Calculated properties

When unstrained CuAlS2 (I-42d) is measured, the electron mass is 0.12 m_e (single crystal, exciton reflectivity analysis). Calculations on chalcopyrite copper aluminum disulfide (I-42d) (+2.25% shear strain between [100] and [001]) with HSE06 (remark: doubtful: the result may have an error that comes from the set-up or the analysis) yield an electron effective mass of 0.30 m_e.
Calculations on Al2Se3S2 (Cm) (on the lattice of Ga2Se3S2) with PET-OMAD-S (machine-learned potential) yield a bulk modulus K of 26 GPa.
With HSE06, we obtain for HfTiCoSi2 (I-4m2) a density of states N(E) averaged over approximately E_F ± 0.2 eV of 0.473 states/eV per atom, a spin polarization near the Fermi level of 22.94 % and a largest local magnetic moment (spin contribution) of 1.770 Bohr magnetons.
With r2SCAN, we obtain for OsNiF6 (R-3) a net magnetization of 0.50 Bohr magnetons per atom.
With HSE06, we obtain for NaLa2TaO6 (P2_1/c) (+3% shear strain between [010] and [001]) a mean nearest-neighbor separation of 2.096 Å, a d_min(O–first shell) of 1.973 Å and a distance from oxygen to the furthest atom in its first coordination sphere of 2.001 Å.
Calculations on niobium oxide diiodide (C2/m) with MACE-MPA-0+D3(BJ) (machine-learned potential) yield a lowest ω_opt(Γ) (< 0 if imaginary) of -42.69 cm^-1.
With r2SCAN, we obtain for a free-standing 2D crystal of antimony telluride a cell length a of 4.270 Å, a length of lattice vector b of 10.73 Å, a mean nearest-neighbor separation of 2.907 Å and a vertical distance between the top and bottom atoms of 6.539 Å.
Calculations on gallium antimonide (-2.4% biaxial strain in the (001) plane) with optB88-vdW yield an E(ε) − E(0) of 8.685 meV per atom and a mean biaxial stress (tension positive) of -2.010 GPa.